First-principles data

Q: What does r2SCAN+rVV10 give for PbHgF6 (space group R-3, #148)?
A: The effective mass of electrons is 0.51 mₑ.